Sm6OsO12 in R-3
functional: Meep, on r²SCAN with the gap of HSE06
wire-grid extinction ratio at 193 nm: 5.7 dB
wire-grid transmittance at 193 nm: 69 %

MoTeSe in P6$_3$mc
functional: HSE06
theoretical band gap: 1.15 eV

alpha-Hg2MoO4 in C2/c
functional: HSE06
theoretical band gap: 2.59 eV

Ag2 As1 Rb1 S4 (301) surface in I-42m
functional: r2SCAN
surface energy: 0.24 J/m²

Ga$_2$Co$_3$Gd in P6/mmm
functional: r2SCAN
remark: the magnetic order is undecided
largest atomic moment: 7.22 μB
magnetisation: 0.51 T
size of the spin polarisation at Fermi level: 31 %
lead of parallel spins over the best other order: -42 meV per magnetic atom

Ta$_3$HfC$_4$ in Pm$\bar{3}$m
functional: PBEsol
phonon-limited resistivity at 300 K: 15.2 μΩ cm

GaIrO4 in I41md
functional: Meep, on r²SCAN
contrast of the mask's dense lines: 99.9 %
mask's difference in best focus between two pitches: 11.3 nm

ordered Sr$_{0.5}$Ca$_{0.5}$O$_2$ in C2
functional: derived from AMSET without the carriers' screening of phonons (r²SCAN's bands fitted to HSE06's, with spin-orbit coupling), and from the phonons' Boltzmann equation (r²SCAN)
peak figure of merit with electrons at 900 K for the lattice scaled from 300 K: 0.1743